Calculated properties

Formula; Space group; System; Method; Result
ScPdZn; Cmcm; neutral Pd vacancy, Pd-rich; r²SCAN; formation energy 2.4 eV
AsBi8Cd16O48Sb7; R3; -; r2SCANh; volume per atom 14 Å^3/atom